Computed values

compound	space group	system	theory	result
Ta₄Mo₂SiCN₄	Imm2, No. 44	-	revTPSS	DOS near EF (about ±0.4 eV) 0.345 states/eV per atom
Sb2S3	C2/m	sheet, 2 layers	PBE+D3(BJ)	IP 5.85 eV
CdZn₅S₃Se₃	P3m1, No. 156	-	PBEsol	elastic tensor component C13 42.11 GPa; elastic tensor component C33 130.5 GPa; elastic tensor component C44 21.97 GPa; Poisson's ratio (Hill) 0.326
InSbSeTe₂	-	two-dimensional structure	PBEsol+D3	theoretical band gap Eg 0.56 eV